DFT (r2SCAN) run on PtIrBa2 (#164) finished: formation energy = -0.52 eV/atom
DFT (r2SCAN) run on Cu2LiP (#164) finished: formation energy = -0.33 eV/atom
DFT (r2SCAN) run on Ga3CuLu (#66) finished: formation energy = -0.43 eV/atom
DFT (r2SCAN) run on AlCu4Ba (#65) finished: formation energy = -0.04 eV/atom
DFT (r2SCAN) run on KLiBeS2 (I-4m2) finished: formation energy = -1.33 eV/atom
DFT (PBE) run on Be2Au (#227) finished: formation energy = -0.12 eV/atom
r2SCAN+rVV10 run on CsNO2 (#63) finished: formation energy = -1.04 eV/atom [measured: CsNO2 (Pm-3m): formation enthalpy = -85 kcal/mol (298 K)]
r2SCAN+rVV10 run on Pt3LaS4 (#47) finished: formation energy = -0.96 eV/atom
r2SCAN+rVV10 run on Hg2GeO4 (#88) finished: formation energy = -1.01 eV/atom
DFT (PBE) run on CsCu4Au4 (P4/mmm) finished: formation energy = 0.06 eV/atom
DFT (PBE) run on CaLi (#221) finished: formation energy = 0.01 eV/atom
DFT (r2SCAN) run on HfSi2 (#70) finished: formation energy = -0.48 eV/atom
hybrid DFT (HSE06) run on 15R-ZnS (R3m) finished: formation energy = -0.97 eV/atom [measured: ZnS (phase not stated): formation enthalpy = -205.6 kJ/mol (298 K)]
DFT (r2SCAN) run on Bi5Cs4Te10 (#166) finished: formation energy = -0.61 eV/atom
HSE06+D3 run on Sc16Sn4O19F18 (P1), no spin finished: formation energy = -3.60 eV/atom
r2SCAN+rVV10 run on Cs2S3 (#36) finished: formation energy = -1.02 eV/atom
HSE06+D3 run on CaTeO3 (#148) finished: formation energy = -1.98 eV/atom [measured: CaTeO3 (phase not stated): formation enthalpy = -1123 kJ/mol]
DFT (r2SCAN) run on Al8Re4Ca (#139) finished: formation energy = -0.32 eV/atom
DFT (r2SCAN) run on AgPd2Hf (#139) finished: formation energy = -0.58 eV/atom
DFT (r2SCAN) run on LiCd7PdRh15O32 (R3m) finished: formation energy = -1.06 eV/atom
DFT (r2SCAN) run on NiCaN (#131) finished: formation energy = -0.76 eV/atom
r2SCAN+rVV10 run on Tl3SbO3 (#14) finished: formation energy = -1.02 eV/atom
DFT (r2SCAN) run on PdSmAs (#186) finished: formation energy = -1.33 eV/atom
r2SCAN+rVV10 run on AgYTe2 (#62) finished: formation energy = -1.07 eV/atom
DFT (PBE) run on Ba2Rh (P-3m1) finished: formation energy = -0.17 eV/atom
r2SCAN+rVV10 run on hexagonal LaBr3 (#176) finished: formation energy = -2.30 eV/atom [measured: formation enthalpy = -208 kcal/mol (298 K)]
DFT (r2SCAN) run on Ca2BaKSb2F (#63) finished: formation energy = -1.80 eV/atom
r2SCAN+rVV10 run on CuN3 (Cmcm) finished: formation energy = 0.50 eV/atom [measured: CuN3 (I41/a): formation enthalpy = 67.23 kcal/mol, or 0.7288 eV/atom]
r2SCAN+rVV10 run on PaTl3S4 (#217) finished: formation energy = -0.83 eV/atom
DFT (r2SCAN) run on Ga6CuNiLa2 (#99) finished: formation energy = -0.64 eV/atom
DFT (r2SCAN) run on YRh4In4 (R-3m) finished: formation energy = -0.60 eV/atom
DFT (r2SCAN) run on BaPd5 (P6/mmm) finished: formation energy = -0.36 eV/atom